Computed values

MACE-MPA-0 (machine-learned potential) run on SnCd₂Ag₄Mg in R3̄m (remark: without LO-TO splitting) finished: highest zone-center phonon = 186 cm-1
HSE06@PBE run on ordered Ca₀.₅Ba₀.₅Hf₀.₅Zr₀.₅O₃ in Pm, uniaxial [100] strain of +3% finished: calculated smallest direct gap = 5.630 eV
PBE run on rock salt TiC, uniaxial [001] strain of -2% (remark: without LO-TO splitting) finished: highest zone-center phonon = 569 cm-1
MEAM (force field) run on MnCoNi6 in P4/mmm finished: lowest optical phonon at the zone centre (negative if imaginary) = 147.8 cm⁻¹
PBEsol run on ZrSnS4, sheet, +3% uniaxial strain in its plane, at right angles to a shortest lattice vector finished: transverse strain in the plane = -0.485 %
PET-OMat-S (machine-learned potential) run on Al2AsSb in P3m1, -3% biaxial strain in the (0001) plane finished: volume = 25.6 Å³/atom
PBE+U run on FeCuNaF₆ in P321 finished: volume = 13.0 Å³/atom
r2SCAN run on Ti₃LiO₄ in Cmmm finished: density of states within about 0.2 eV of the Fermi level = 0.428 states/eV per atom
rev-vdW-DF2 run on ordered W₀.₅Mo₀.₅PBr in P6̄m2, at 0.5 GPa finished: volume = 18.5 Å³/atom
PBE+D3(BJ) run on SnSrSe₃ in P6₃/mmc finished: density of states within about 0.2 eV of the Fermi level = 0.497 states/eV per atom
PBE run on InGa₂N₃ in P3̄m1, in the Sc₂InN₃ lattice (remark: doubtful) finished: density of states within about 0.2 eV of the Fermi level = 0.078 states/eV per atom
r2SCAN run on Ru3Ge2 in P-6m2 finished: formation energy = 0.09 eV/atom
EAM (force field) run on NiCu3 in Fm-3m finished: volume = 12.4 Å³/atom
LDA run on ScGe₂SbTe₅ in P3m1, at 2 GPa finished: calculated smallest direct gap = 0.322 eV
MACE-MPA-0 (machine-learned potential) run on GaHF in F4̄3m, at 12 GPa (remark: without LO-TO splitting) finished: highest zone-center phonon = 543 cm-1
PET-OMat-S (machine-learned potential) run on B2 MnHg, under uniaxial strain of +1% in the [001] direction, other dimensions fixed finished: energy relative to the unstrained cell = 0.537 meV/atom, uniaxial stress, positive in tension = 0.896 GPa
PBE run on Ni₂CoRu in Cc, uniaxial [100] strain of -1.2% finished: longest distance from Co to its first shell of neighbours = 2.614 Å, mean transverse strain = 0.321 %
PBE run on VTaN₂ in Cm finished: density of states within about 0.2 eV of the Fermi level = 0.427 states/eV per atom
PBE run on Sn₆Cu₂Pd₃Co in P3̄m1 finished: density of states within about 0.4 eV of the Fermi level = 0.550 states/eV per atom
revTPSS run on ScSbSeTe2, sheet, -2.4% biaxial strain in its plane finished: calculated smallest direct gap = 1.015 eV
r2SCAN run on CoPt3Si4 in Pm, +1.5% biaxial strain in the (001) plane finished: volume = 14.4 Å³/atom
AM05 run on TiGeSiO₆ in P2 finished: electron effective mass = 2.65 m_e
MS2 run on AuMgNa₄ in I422 finished: density of states within about 0.2 eV of the Fermi level = 0.396 states/eV per atom
PBE run on SnCu₂Ag in Pmm2 finished: formation energy = 0.09 eV/atom